ordered Cs<sub>0.25</sub>Na<sub>0.25</sub>K<sub>0.5</sub>Cl (Amm2) / PET-MAD-S 1.6 (machine-learned potential) (remark: doubtful: the cell and its end members may not have kept one structure) / formation energy referenced to the Cmcm phases of CsKCl<sub>2</sub> and NaKCl<sub>2</sub> 47.40 meV per atom